DFT results

CaO3Sn2 [Pnma, #62], two-dimensional (2D) nanosheet, 1 layer by TPSS -> calculated energy gap 2.25 eV
Cd2S3Se2Zn3 [Cm, #8], neutral Vac(S) (next to 1 Cd and 3 Zn), 30-atom cell by r2SCAN -> calculated largest Eg near the Fermi energy 1.448 eV, calculated gap between the highest occupied and lowest unoccupied levels 1.448 eV
HfSe [I4_1md, #109], (100) surface, 8.8 Å film by r²SCAN+rVV10 -> WF 4.21 eV
ordered Hf1.5Ti1.5Al [Pmmm, #47] by HSE06 -> density of states N(E) averaged over approximately EF ± 0.4 eV 0.687 states/eV per atom
Pt2RhRu3 [P3m1, #156], (11-20) surface, 6.8 Å film by HSE03 -> density of states N(E) averaged over approximately EF ± 0.2 eV 0.965 states/eV per atom
Rh5Ru7 [P3m1, #156], Fe(Rh) (site 4 of 5), 20% Fe by HSE06 (remark: doubtful: the cells may be in different spin or electronic states, so their differences needn't come from the stated change) -> density of states N(E) averaged over approximately EF ± 0.4 eV 0.750 states/eV per atom, spin polarization ratio near the Fermi energy -5.11 %, total spin moment ms of the cell 3.27 Bohr magnetons
S6Se2Sn3Ti [R-3m, #166], neutral Li(i), 24-atom cell, from the pure elements by LAK -> E_form -2.25 eV
Br2ClTl3 [Immm, #71], (001) surface, 13.7 Å film by r²SCAN+rVV10 -> ionization energy 5.62 eV
4H-Br2Cd, two-dimensional (2D) nanosheet, 1 layer by rVV10 -> ionization energy 7.31 eV
Al2CuNi3 [P4/mmm, #123], neutral Vac(Ni) (next to 8 Al and 6 Ni), 24-atom cell by HSE06 (remark: doubtful: the average over energy may be far from the value at the Fermi level itself, and can even change the other way) -> density of states N(E) averaged over approximately EF ± 0.4 eV 0.312 states/eV per atom
C4NbTa2V [R3m, #160], neutral Va(V), 32-atom cell, from the pure elements by PBEsol -> E_form 4.93 eV
Ba6In2O [P21/c], neutral O vacancy, 36-atom cell by r2SCAN -> density of states N(E) averaged over approximately EF ± 0.4 eV 0.961 states/eV per atom